{"formula": "tetragonal Fe4GaAl5", "sg": "#123", "case": "ferromagnetic (110) sheets with alternating magnetization", "xc": "GGA-PBEsol", "density of electronic states g(E) within roughly 0.4 eV on either side of the Fermi level [states/eV per atom]": 0.815, "maximum spin magnetic moment on a single atom [μ_B]": 0.708, "relative energy vs. the run started from ferromagnetic order [meV per Fe atom]": 9.94}
{"formula": "orthorhombic IrIn2", "sg": "#70", "case": "biaxially strained by -3% in the (001) plane", "xc": "r2SCAN+SOC", "density of electronic states g(E) within roughly 0.4 eV on either side of the Fermi level [states/eV per atom]": 0.502}
{"formula": "Ta7TiAu4", "sg": "I4mm", "xc": "GGA-PBEsol", "density of electronic states g(E) within roughly 0.4 eV on either side of the Fermi level [states/eV per atom]": 0.842}
{"formula": "cubic LaFe7O12", "sg": "#204", "xc": "r²SCAN", "density of electronic states g(E) within roughly 0.4 eV on either side of the Fermi level [states/eV per atom]": 0.539, "electron spin polarization in an energy window around EF [%]": -51.64, "maximum spin magnetic moment on a single atom [μ_B]": 3.459}
{"formula": "cubic Nb4Mn4Ru4Al3Ga", "sg": "#215", "xc": "r²SCAN", "density of electronic states g(E) within roughly 0.4 eV on either side of the Fermi level [states/eV per atom]": 0.603, "electron spin polarization in an energy window around EF [%]": -88.96, "maximum spin magnetic moment on a single atom [μ_B]": 1.337}
{"formula": "orthorhombic Nb4VB6", "sg": "#65", "xc": "r²SCAN", "density of electronic states g(E) within roughly 0.4 eV on either side of the Fermi level [states/eV per atom]": 0.318}
{"formula": "orthorhombic Ti3TaMn4", "sg": "#47", "xc": "r2SCAN+rVV10", "density of electronic states g(E) within roughly 0.4 eV on either side of the Fermi level [states/eV per atom]": 1.079}
{"formula": "tetragonal USbBi", "sg": "#129", "case": "biaxially strained by +3.6% in the (001) plane", "xc": "LDA (VWN)", "density of electronic states g(E) within roughly 0.4 eV on either side of the Fermi level [states/eV per atom]": 2.460, "maximum spin magnetic moment on a single atom [μ_B]": 2.070}
{"formula": "Mo2WVSe5Te3", "sg": "Pm", "case": "at 1.5 GPa", "xc": "rev-vdW-DF2", "remark": "doubtful: the average over energy may be far from the value at the Fermi level itself, and can even change the other way", "density of electronic states g(E) within roughly 0.4 eV on either side of the Fermi level [states/eV per atom]": 0.444}
{"formula": "cubic Y4Ge3", "sg": "#220", "case": "under 1.5 GPa", "xc": "GGA-PBEsol", "density of electronic states g(E) within roughly 0.4 eV on either side of the Fermi level [states/eV per atom]": 0.432}
{"formula": "La8Sb3As2S3", "sg": "C2/m", "case": "+0.5% uniaxial strain along [001]", "xc": "optB88-vdW", "density of electronic states g(E) within roughly 0.4 eV on either side of the Fermi level [states/eV per atom]": 0.400}
{"formula": "monoclinic MgAlSc8Cd2Zn4", "sg": "#10", "xc": "r²SCAN", "density of electronic states g(E) within roughly 0.4 eV on either side of the Fermi level [states/eV per atom]": 0.733}
{"formula": "triclinic Nb3VAu2", "sg": "#1", "xc": "HSE", "density of electronic states g(E) within roughly 0.4 eV on either side of the Fermi level [states/eV per atom]": 0.520}
{"formula": "tetragonal PI5", "sg": "#129", "xc": "rev-vdW-DF2", "remark": "doubtful", "density of electronic states g(E) within roughly 0.4 eV on either side of the Fermi level [states/eV per atom]": 0.766}
{"formula": "monoclinic Ti3Se5", "sg": "#15", "xc": "MVS", "remark": "doubtful: the average over energy may be far from the value at the Fermi level itself, and can even change the other way", "density of electronic states g(E) within roughly 0.4 eV on either side of the Fermi level [states/eV per atom]": 0.688}
{"formula": "orthorhombic Mo3VTe8", "sg": "#25", "xc": "HSE", "density of electronic states g(E) within roughly 0.4 eV on either side of the Fermi level [states/eV per atom]": 0.242, "electron spin polarization in an energy window around EF [%]": -12.19, "maximum spin magnetic moment on a single atom [μ_B]": 1.693}
{"formula": "trigonal NbW2MoS8", "sg": "#156", "case": "+2.4% axial strain along [1-100] at fixed cross-section", "xc": "r2SCAN+rVV10", "density of electronic states g(E) within roughly 0.4 eV on either side of the Fermi level [states/eV per atom]": 0.196, "strain-induced change in total energy [meV per atom]": 7.159, "uniaxial stress (tension positive) [GPa]": 5.136}
{"formula": "orthorhombic InCdBi", "sg": "#62", "xc": "r²SCAN", "remark": "doubtful", "density of electronic states g(E) within roughly 0.4 eV on either side of the Fermi level [states/eV per atom]": 0.411}
{"formula": "SrFeAlSe4", "sg": "P4/nbm", "case": "at 1 GPa", "xc": "GGA-PBEsol", "density of electronic states g(E) within roughly 0.4 eV on either side of the Fermi level [states/eV per atom]": 0.440, "electron spin polarization in an energy window around EF [%]": -11.07, "maximum spin magnetic moment on a single atom [μ_B]": 3.417, "magnetocrystalline anisotropy energy (positive for an easy axis) [meV per atom]": -0.171, "MAE per unit volume (positive for easy-axis anisotropy) [MJ/m³]": -1.104, "mL (most magnetic element) [μ_B]": 0.068}
{"formula": "tetragonal V3Se", "sg": "#121", "case": "+3% [001] uniaxial strain", "xc": "SCAN+rVV10", "density of electronic states g(E) within roughly 0.4 eV on either side of the Fermi level [states/eV per atom]": 0.819}
{"formula": "monoclinic NiVO4", "sg": "#12", "xc": "r²SCAN", "density of electronic states g(E) within roughly 0.4 eV on either side of the Fermi level [states/eV per atom]": 0.197, "electron spin polarization in an energy window around EF [%]": 94.53, "maximum spin magnetic moment on a single atom [μ_B]": 0.922}
{"formula": "orthorhombic VFeCu4", "sg": "#65", "xc": "MGGAC", "remark": "doubtful", "density of electronic states g(E) within roughly 0.4 eV on either side of the Fermi level [states/eV per atom]": 0.547, "maximum spin magnetic moment on a single atom [μ_B]": 2.444}
{"formula": "orthorhombic Cr2CN", "sg": "#51", "xc": "OFR2", "density of electronic states g(E) within roughly 0.4 eV on either side of the Fermi level [states/eV per atom]": 0.533, "energy relative to the ordered P-6m2 structure [meV per atom]": 6.685}
{"formula": "ScMn2B6", "sg": "Immm", "case": "spins ferromagnetic", "xc": "GGA-PBEsol", "density of electronic states g(E) within roughly 0.4 eV on either side of the Fermi level [states/eV per atom]": 0.416, "electron spin polarization in an energy window around EF [%]": 8.08, "maximum spin magnetic moment on a single atom [μ_B]": 0.506}
{"formula": "monoclinic Sn3GeSi8", "sg": "#8", "case": "-1.5% [001] uniaxial strain", "xc": "DFT-LDA", "density of electronic states g(E) within roughly 0.4 eV on either side of the Fermi level [states/eV per atom]": 0.087, "strain-induced change in total energy [meV per atom]": 1.730, "uniaxial stress (tension positive) [GPa]": -1.560}
{"formula": "trigonal Li9Mg2GeO3", "sg": "#164", "xc": "r²SCAN", "density of electronic states g(E) within roughly 0.4 eV on either side of the Fermi level [states/eV per atom]": 0.145}
{"formula": "PtNiSi2", "sg": "Pm", "case": "-0.8% biaxial strain in the (001) plane", "xc": "AM05", "density of electronic states g(E) within roughly 0.4 eV on either side of the Fermi level [states/eV per atom]": 0.297}
{"formula": "orthorhombic Fe5Co6In", "sg": "#71", "case": "+1.6% biaxial (001) strain at constant perpendicular cell length", "xc": "BEEF-vdW", "density of electronic states g(E) within roughly 0.4 eV on either side of the Fermi level [states/eV per atom]": 0.775, "electron spin polarization in an energy window around EF [%]": -58.45, "maximum spin magnetic moment on a single atom [μ_B]": 2.824}
{"formula": "orthorhombic Fe12Al3Ga", "sg": "#44", "case": "moments aligned ferromagnetically", "xc": "GGA-PBEsol", "density of electronic states g(E) within roughly 0.4 eV on either side of the Fermi level [states/eV per atom]": 0.878, "electron spin polarization in an energy window around EF [%]": -10.57, "maximum spin magnetic moment on a single atom [μ_B]": 2.149}
{"formula": "orthorhombic Yb4SiSe3", "sg": "#69", "xc": "HSE", "density of electronic states g(E) within roughly 0.4 eV on either side of the Fermi level [states/eV per atom]": 0.731}
{"formula": "orthorhombic Ti4Ir2Si3Ge", "sg": "#38", "xc": "DFT-LDA", "density of electronic states g(E) within roughly 0.4 eV on either side of the Fermi level [states/eV per atom]": 0.578}
{"formula": "monoclinic Ti6C3N2", "sg": "#12", "xc": "vdW-DF", "density of electronic states g(E) within roughly 0.4 eV on either side of the Fermi level [states/eV per atom]": 0.369}